Formula; Space group; Case; Theory; Remark; Result; measured
Mg5Zn; R32; neutral Mg-on-Zn antisite, 48-atom cell; OFR2; doubtful; density of states within about 0.4 eV of the Fermi energy 0.335 states/eV per atom; -
orthorhombic Cd2MgS3; Immm; (010) surface, d_slab = 10.7 Å; HSE06; -; surface energy σ 0.34 J/m^2; -
4H-ZnS; P63mc; Be substituting for Zn (site 1 of 2), 1 in 16; DD-RSH-CAM; -; "theoretical largest Eg near the Fermi energy 4.159 eV; theoretical occupied-unoccupied gap 4.159 eV"; undoped ZnS (4H, P63mc): band gap = 3.85 eV
monoclinic CuBSSe; Cc; (010) surface, d_slab = 7.2 Å; PET-OMAD-S (machine-learned potential); -; surface energy σ 0.41 J/m^2; -
Pt3Al; P4/mbm; Bi substituting for Al, 1 in 8; r²SCAN; -; energy of substitution 3.20 eV; -
orthorhombic Pb2SSe; Pmmm; antimony atom occupying a selenium lattice site (site 2 of 2), 1/6 substitution; r²SCAN; -; theoretical occupied-unoccupied gap 0.000 eV; -
tetragonal RhFeTi4; P4/mmm; -; BEEF-vdW; -; density of states within about 0.2 eV of the Fermi energy 0.835 states/eV per atom; -
trigonal Zn8Ag3Sc; P3m1; -; HSE06; -; density of states within about 0.4 eV of the Fermi energy 0.292 states/eV per atom; -